crystal	symmetry	measured	theory	result
Hf3Mn8Ga	P3m1, #156	-	r2SCAN	largest spin magnetic moment in an atom-centered sphere 3.14 Bohr magnetons
silica (SiO2)	Cm, #8	SiO2 (amorphous, fused quartz fiber): density = 2.2 g/cm³; SiO2 (phase not stated): cohesive energy = 1864.9 kJ/mol (298 K)	r2SCAN	E_above_hull 21 meV/atom; E_coh per atom 6.45 eV per atom; density 1.77 g/cm³
Pt3In2Sn	Cmcm, #63	-	r2SCAN	CIELAB lightness L* 79; redness (a*) 3; CIELAB b* 10; CIELAB chroma 10
C9H17NO2	P-1, #2	-	r²SCAN+rVV10	V/N 7.9 Å3/atom
Y4ZnIn3	P4/mmm	-	r2SCAN	density of states at the Fermi level 0.49 per eV per atom
C10H9O3N2Cl·H2O	P1, #1	-	r²SCAN+rVV10	electron effective mass m* 2.70 m0
Y2VRu3	P6_3/mmc, #194	-	r2SCAN	plasma frequency 2.59 eV; r.m.s. Fermi speed 2.72 ×10⁵ m/s; electrical resistivity times electron MFP 21.9 ×10⁻¹⁶ Ω m²; lowest free-carrier plasma energy 2.51 eV; maximum plasma frequency 2.63 eV; ρ0λ along the best axis 21.4 ×10⁻¹⁶ Ω m²
Y6RhGa2	P-62m	-	r2SCAN	unscreened Drude plasma frequency ħω_p 1.62 eV; lowest of the three principal unscreened plasma energies 1.45 eV; position of the lowest plasmon resonance 13.01 eV; plasmonic quality factor −ε1/ε2 at 633 nm 0.04; solar-weighted absorptance of an optically thick sample 45 %; daylight transmission at 10 nm thickness 35 %
CoIrGa2	Fm-3m, #225	-	r2SCAN	theoretical band-gap energy (incl. SOC) 0.00 eV
CaLuCuSe2S	Cmcm	-	r2SCAN	mean net atomic charge of Ca from Bader analysis 1.54 e; mean net atomic charge of Lu from Bader analysis 1.91 e; mean net atomic charge of Cu from Bader analysis 0.33 e; mean net atomic charge of Se from Bader analysis -1.24 e; mean net atomic charge of S from Bader analysis -1.30 e
Zr2S3	R-3, #148	-	r2SCAN	imaginary dielectric function ε2 (interband only) at 3 eV 5.8; imaginary dielectric function ε2 (interband only) at 5 eV 6.4
Fr3WH7	Fmm2, #42	-	r2SCAN	shear modulus of elasticity 8.9 GPa; Young's modulus of elasticity 23.4 GPa; transverse contraction ratio 0.31; density 6.47 g/cm³; bulk modulus −V(∂P/∂V) 20.4 GPa; universal anisotropic index 0.07
GdCo2B2	I4/mmm, #139	-	r2SCAN	plasma frequency 4.24 eV; r.m.s. Fermi speed 5.00 ×10⁵ m/s; electrical resistivity times electron MFP 14.0 ×10⁻¹⁶ Ω m²; lowest free-carrier plasma energy 3.74 eV; maximum plasma frequency 5.10 eV; ρ0λ along the best axis 9.37 ×10⁻¹⁶ Ω m²
ScRhO3	Cmcm, #63	-	r2SCAN	electron effective mass m* 1.10 m0
Na2CaNpF8	I-4m2, #119	-	r2SCAN	E_above_hull 0.0 meV/atom; E_coh per atom 5.08 eV per atom; density 4.89 g/cm³; spin-orbit-corrected formation energy per atom -3.772 eV per atom
La3Al4Si4	Immm, #71	-	r2SCAN	density of states at the Fermi level 0.52 per eV per atom